anatase-type tantalum oxynitride, at 300 kelvin
functional: DFT (r2SCAN)
size of cubic forces relative to harmonic forces in per cent for classical thermal motion: 13
percent 4-phonon contribution to τ⁻¹ of heat-carrying phonons: 10
wave-like tunneling share of κ_L in percent: 2

Ba4In2Se2S5 (space group P4/mbm), at 300 kelvin
functional: r²SCAN+rVV10
size of cubic forces relative to harmonic forces in per cent for classical thermal motion: 20
percent 4-phonon contribution to τ⁻¹ of heat-carrying phonons: 8
wave-like tunneling share of κ_L in percent: 10

AgNiAuO4 (space group Imma), at 300 K
functional: r²SCAN+U
size of cubic forces relative to harmonic forces in per cent for classical thermal motion: 18
percent 4-phonon contribution to τ⁻¹ of heat-carrying phonons: 5
wave-like tunneling share of κ_L in percent: 16

O3-potassium chromium disulfide, at 600 kelvin
functional: DFT (r2SCAN)
size of cubic forces relative to harmonic forces in per cent for classical thermal motion: 24
percent 4-phonon contribution to τ⁻¹ of heat-carrying phonons: 16
wave-like tunneling share of κ_L in percent: 4